Calculations on a carbon-on-nitrogen substitution (site 2 of 7) in rhombohedral Cr2Ti3Hf2N7 (#160) (14.3% C substitution) with PBEsol yield an a-axis lattice constant of 3.046 angstrom, a length of lattice vector c of 50.84 angstrom, an average nearest-neighbor distance at the 6-coordinate dopant site of 2.085 angstrom and a volume change per atom of 0.791 %. Calculations on a cadmium-on-gallium substitution in tetragonal ZrNbGa (#139) (1 of 10 replaced) with r2SCAN yield an a-axis lattice constant of 3.868 angstrom, a length of lattice vector c of 15.31 angstrom, an average nearest-neighbor distance at the 9-coordinate dopant site of 2.916 angstrom and a volume change per atom of 1.129 %. Calculations on tetragonal Sc2MnGe2 (#127) with r2SCAN (remark: not the ground state) yield an a-axis lattice constant of 6.733 angstrom and a length of lattice vector c of 4.026 angstrom. Calculations on a rhodium-on-manganese substitution (14-fold site) in tetragonal Mn3N2 (trimanganese dinitride) (#123) (1 of 24 replaced) with PBEsol yield an a-axis lattice constant of 2.821 angstrom, a length of lattice vector c of 11.68 angstrom, an average nearest-neighbor distance at the 2-coordinate dopant site of 1.994 angstrom and a volume change per atom of 1.490 %. With r2SCAN, we obtain for Cd5ZnS2Se4 (P31m) an a-axis lattice constant of 7.314 angstrom and a length of lattice vector c of 6.901 angstrom. Calculations on an indium-on-germanium substitution (site 1 of 2) in hexagonal Mn3Fe3Ge2 (#187) (1 of 6 replaced) with r2SCAN yield an a-axis lattice constant of 5.398 angstrom, a length of lattice vector c of 4.295 angstrom, an average nearest-neighbor distance at the 12-coordinate dopant site of 2.757 angstrom and a volume change per atom of 3.797 %. Calculations on a selenium-on-sulfur substitution (next to 4 Cd) in tetragonal BeCd4S5 (#82) (1 of 15 replaced) with r2SCAN yield an a-axis lattice constant of 8.956 angstrom, a length of lattice vector c of 5.709 angstrom, an average nearest-neighbor distance at the 4-coordinate dopant site of 2.622 angstrom and a volume change per atom of 0.835 %. With HSE06, we obtain for a titanium-on-bismuth substitution in triclinic Zn2BiVO6 (#2) (1 of 4 replaced) an a-axis lattice constant of 5.611 angstrom, a b of 6.805 angstrom, a length of lattice vector c of 6.974 angstrom, an average nearest-neighbor distance at the 3-coordinate dopant site of 1.839 angstrom and a volume change per atom of -2.974 %.